According to r²SCAN+rVV10, a 3-atom Ag cluster on the β-Si3N4(10-10) surface terminated by 4.5 NH2 and 4.5 NH per nm² (lowest heaped or upright form) (remark: may include a change of the surface itself) has a shortest Ag-Ag distance within the cluster of 2.59 Å, a shortest distance to a surface N atom of 2.26 Å, a net Bader charge on the cluster of -0.11 e, a net Hirshfeld spin moment on the cluster of 0.8 μB and an adhesion energy against the free cluster frozen in this shape (positive if bound) of 2.01 eV.
At the r²SCAN ΔSCF on r²SCAN+rVV10 geometries level, a C atom (in C12H10Co2O6; bonded to O and Co; one of 3 alike) of reacted dicobalt hexacarbonyl tert-butylacetylene (rearranged) on AlN(10-10) (clean surface) (coverage 0.59 per nm²) (remark: not checked against measurements; other products may be lower; less sure, as electrons probably drifted into a level that the hole pulls down) shows a core-level C 1s binding-energy shift (relative to C bonded to O and Co in gaseous CCTBA, a mean over 6 such atoms) of -0.99 eV and a final-state (screening) part of the C 1s shift (relative to C bonded to O and Co in gaseous CCTBA, a mean over 6 such atoms) of -1.29 eV.
According to HSE06 ΔSCF on r²SCAN+rVV10 geometries, an O atom (in CO; bonded to C) of reacted CO (turned into C2H3O (with CH3 from the slab, on Si)) on amorphous SiO2 surface with OSiMe3 and OH densities of 2.1 and 2.1 nm⁻², respectively (coverage 0.69 per nm²) (remark: not checked against measurements; one small patch, and a learned potential made the glass; the surface is metastable, as it has a lower form; other products may be lower) has a core-level O 1s binding-energy shift (relative to O bonded to C in gaseous CO) of -6.04 eV.
According to DFT-r2SCAN, Mo on In's site next to interstitial O in bixbyite In2O3 (space group Ia-3) (charge 0, C1 symmetry, local vibrational mode: the 2nd highest of 6) has a share of the mode's kinetic energy (on an O 2.39 Å from the defect's O) of 0.43, a share of the mode's kinetic energy (on an O 2.31 Å from the defect's O) of 0.19, a share of the mode's kinetic energy (on the defect's O) of 0.16, a share of the mode's kinetic energy (on an O 2.49 Å from the defect's O) of 0.07 and a share of the mode's kinetic energy (on a nearby O) of 0.04.